Computed values

We ran r2SCAN+U on Cu2ZnMnIn2O6 in Pm and found that its shear modulus is 35 GPa and its E is 98 GPa.
When Ni2P2O7 in C2/c, monoclinic is calculated with r2SCAN+U, the shear modulus is 63.1 GPa and the E is 162 GPa.
When MnCoAl2 in P4/mmm, tetragonal is calculated with r2SCAN, the shear modulus is 98 GPa and the E is 236 GPa.
We ran r2SCAN on MnCoAl in Cmcm and found that its shear modulus is 98 GPa and its E is 239 GPa.
When Bi6IrO12 in R-3, rhombohedral is calculated with r2SCAN, the shear modulus is 26 GPa and the E is 71 GPa.
When zinc blende LiF is calculated with r2SCAN+rVV10, the shear modulus is 21 GPa and the E is 57 GPa. Measurements on LiF (Fm-3m) find a Young's modulus of 113 GPa (polycrystal, 298 K). Measurements on LiF (NaCl structure, Fm-3m) find a shear modulus of 48.82 GPa (polycrystal, 298 K, Voigt-Reuss-Hill average of single-crystal constants, from single-crystal elastic constants).
When Na3AlRu2Si2O12 in I4_1/acd, tetragonal is calculated with r2SCAN, the shear modulus is 74 GPa and the E is 186 GPa.
When Mn3Ir13 in R-3m is calculated with r2SCAN, the shear modulus is 191 GPa and the E is 473 GPa.
We ran r2SCAN on Li23PdTe12 in P-4m2 and found that its shear modulus is 19 GPa and its E is 46 GPa.
When Lu2ScFe2Si3 in Cmcm is calculated with r2SCAN, the shear modulus is 75.2 GPa and the E is 182 GPa.
We ran r2SCAN on Fe9Si in R-3m, rhombohedral and found that its shear modulus is 67 GPa and its E is 180 GPa.
When rock-salt TiN in Fm-3m is calculated with PBEsol, the shear modulus is 202 GPa and the E is 497 GPa. In the lab, TiN (Fm-3m) shows a shear modulus of 210 GPa (polycrystal, 298 K) and a Young's modulus of 350 GPa.
When SrFeVO5 in C2/c, monoclinic is calculated with r2SCAN+U, the shear modulus is 31.7 GPa and the E is 86.2 GPa.
We ran r2SCAN+U on columbite-type NiV2O6 and found that its shear modulus is 75 GPa and its E is 196 GPa.
We ran r2SCAN on Ti4CrC5 in I4/m and found that its shear modulus is 178 GPa and its E is 434 GPa.
When ScTi3Mn8 in R3m, rhombohedral is calculated with r2SCAN, the shear modulus is 81 GPa and the E is 141 GPa.